First-principles data

Task: estimate the RPBE result for P at the coincidence interface of Cu(111) with O-terminated α-quartz SiO2(0001) (one solute atom per 0.66 nm², matched at 4:1 surface cells, rotated by 0°, SiO2 strained by 2.8% and 2.8%) (remark: not checked against measurements; an idealized interface, with no sites tried inside the SiO2).
Answer: segregation energy at the preferred site with respect to the substitutional position in bulk Cu (negative = exothermic) -1.03 eV

Task: estimate the B3LYP-D4/C-PCM result for H3PO4-induced splitting of Si(OSiH3)(OH)F-OSiH3 (SiO2 model cluster) at its Si–O bond under aqueous conditions (3 additional explicit H₂O, etchant at 1 mol L⁻¹, associative reaction path) (remark: this method missed its lab check).
Answer: Gibbs free energy rise ΔG (25 °C, between the two barrier-defining points of ωB97M-V) 52.4 kJ mol⁻¹

Task: estimate the TASK result for interstitial H near the interface of SiO2 on Si0.75Ge0.25(001) strained to Si (2.0 Å into the amorphous SiO2 from interface 2, bonded to 1 O at charge +1, bonded to 1 H at charge -1) (remark: one site in one model; shallow levels aren't counted; the defect moves or rebonds away from this site; its depth differs with its charge).
Answer: charge state with minimum formation energy at the Si0.75Ge0.25 VBM 1 e and stable defect charge state at EF = EC of Si0.75Ge0.25 -1 e

Task: estimate the RPBE result for W self-diffusion along the Σ3 (110) twist grain boundary in bcc W (remark: the same calculation in r2SCAN missed its lab check).
Answer: total activation energy for diffusion along [1-12] 4.25 eV, total activation energy for diffusion along [1-1-1] 4.08 eV and activation energy in the easiest direction minus the bulk value -0.80 eV

Task: estimate the HSE06 result for the v_S-H_i associate in cubic zinc(II) sulfide (most favourable atomic arrangement for each defect charge) (remark: not checked against measurements).
Answer: Ω_rel for q = -1 with EF at the valence-band maximum -11.0 Å3, Ω_rel for q = -1 with EF at the conduction-band minimum -21.1 Å3, biaxial strain coefficient of the defect formation energy ((001) plane, tensile positive), lowest value over all orientations, charge state -1, Fermi energy at the valence-band edge -6 meV/%, maximum dE_f/dε over defect orientations for biaxial tensile strain in the (001) plane, q = -1, EF at the VBM 140 meV/%, dE_f/dε for uniaxial stress ∥ [110] (ε > 0 in tension, q = -1, EF = E_VBM, min. over orientations) -3 meV/% and max. dE_f/dε over orientations (uniaxial stress ∥ [110], tensile ε > 0, q = -1, EF = E_VBM) 72 meV/%

Task: estimate the harmonic transition-state theory on RPBE//rev-vdW-DF2 result for the reaction CH2N* → HCN* + H* on Al/Co-terminated CoAl(110) (remark: may include the slab's own magnetism).
Answer: decadic logarithm of the forward rate coefficient in s⁻¹ at 200 °C 5.7, decadic logarithm of the forward rate coefficient in s⁻¹ at 300 °C 7.0, decadic logarithm of the forward rate coefficient in s⁻¹ at 400 °C 8.0 and lg(k_rev/s⁻¹) at 300 °C, site-normalised, unit coverages 3.2

Q: What does PBE0-D3(BJ)//ωB97X-D3(BJ) give for gaseous Si(nBu)Cl3 (name: butyltrichlorosilane) (remark: not checked against measurements)?
A: The first vertical ionization energy is 10.42 eV, the adiabatic ionization potential is 9.68 eV and the vertical electron detachment energy of the anion is 2.54 eV.

Q: What does r2SCAN+rVV10 give for a freestanding WS2 monolayer with adsorbed ZrCl4 (adsorbed without dissociation, 0.72/nm²)?
A: The E_def(surface) is 0.00 eV, the molecular deformation energy on adsorption is 0.01 eV, the adsorbate-surface interaction energy E_int at the adsorbed geometry is -0.45 eV, the nonlocal correlation contribution to the adsorption energy (dispersion) is -0.34 eV, the ΔE_ZPE on adsorption is 0.01 eV and the largest harmonic wavenumber of the adsorbed species is 421 cm-1.